FeGeO3(OH) [P21] / r2SCAN+U / maximum atomic magnetic moment μ_max 3.94 μ_B / volume magnetization μ_0M 0.00 T / energy gain of the FM state over the most stable alternative spin configuration -65.4 meV per magnetic atom
half-Heusler lithium zinc phosphide / HSEsol / magnetic moment per atom 0.00 Bohr magnetons per atom
MgAl2GeO6 [R3] / HSE / calculated lowest direct bandgap 6.45 eV
tetragonal RbCu₂VO₅ [No. 99] / HSE / calculated energy gap 2.88 eV
ScGe [Cmcm] / r²SCAN / theoretical density 5.12 g cm⁻³ / energy above the convex hull of competing phases -41 meV atom⁻¹ / cohesive energy per atom 4.85 eV atom⁻¹ / total density of states (TDOS) at E_F 0.47 per eV per atom
tetragonal magnesium cobalt hydride [No. 139] / r²SCAN / mean atomic volume 7.9 Å³/atom
trigonal MgIn₅ [No. 164] / r²SCAN / theoretical density 6.62 g cm⁻³ / cohesive energy per atom 2.33 eV atom⁻¹ / total density of states (TDOS) at E_F 0.36 per eV per atom
cubic Co₂ZrTl [No. 225] / r²SCAN / theoretical density 10.74 g cm⁻³ / energy above the convex hull of competing phases 137 meV atom⁻¹ / cohesive energy per atom 4.36 eV atom⁻¹ / total density of states (TDOS) at E_F 0.30 per eV per atom